Computed values

| Formula | Case | Method | Remark | ¹⁷O Fermi contact term [MHz] | Electron–nuclear dipolar coupling constant T for ¹⁷O (A∥ = A_iso + 2T) [MHz] | Electric quadrupole interaction constant eQV_zz/h of O-17 [MHz] | N↑ − N↓ in the atom's Voronoi cell [electrons] |
|---|---|---|---|---|---|---|---|
| α-quartz SiO2 | H_i–P_Si pair, charge +1, spin 1/2, about C1 symmetry, nucleus: O with 1 P at 1.55 Å and 1 Si at 1.69 Å, 1.55 Å from the atom with the most spin | PBEsol on HSE06 geometries | this charge is never the stable one | -18.9 | -19.7 | -6.23 | 0.108 |